Computed values

HSE06 on r2SCAN geometries gives an O atom (bonded to 1 In, 1 Ga and 1 Zn; 2.75 Å from the defect) at an O vacancy holding one H (charge -1; as H on metal; the missing O was bonded to 1 In, 1 Ga and 1 Zn; nearest metals Ga at 1.8 Å, Zn at 2.1 Å, In at 2.3 Å, Zn at 2.9 Å and Zn at 3.2 Å) in amorphous InGaZnO4 of low density (5.24 g/cm³) (remark: such values missed their lab check; a learned potential made the glass; it may ionize in a larger cell; metals trap two of the electrons, and in HSE06 such forms are almost never as stable as charge +1) a C_Q(¹⁷O) of 5.20 MHz.